DFT results

With r2SCAN+rVV10, we obtain for P42/nmc-phase HfO2 (tetragonal) (clamped to the polar phase's (111) plane at +1% biaxial strain, in its own lowest orientation) (remark: not checked against measurements) a computed band-gap energy of 5.22 eV.

With HSE06 on r2SCAN+rVV10 geometries, we obtain for monolayer BN on a polar monolayer of CuInP2Se6 (√7×√7 on 1×1 cells, rotated by 19°, the polar layer strained to fit, the polar layer's dipole towards BN, which lies on its side with the Cu) (remark: not checked against measurements) a computed band-gap energy of 1.77 eV.

Calculations on Ge-doped antipolar orthorhombic Pbca Hf0.5Zr0.5O2 with 6.25% of the cation sites occupied by Ge (clamped to the polar phase's (001) plane at -1% biaxial strain, in its own lowest orientation, one quasi-random Hf15Zr15Ge2O64 cell) with r2SCAN+rVV10 (remark: not checked against measurements) yield a computed band-gap energy (counting any defect levels) of 3.99 eV.

With HSE06 on r2SCAN+rVV10 geometries, we obtain for tetragonal (P42/nmc) HfO2 with Ce on 6.25% of the cation sites (clamped to the polar phase's (111) plane at +3% biaxial strain, in its own lowest orientation, one quasi-random Hf30Ce2O64 cell) (remark: not checked against measurements; the tetragonal cell is distorted, and is tetragonal only on average) a computed band-gap energy (counting any defect levels) of 3.95 eV.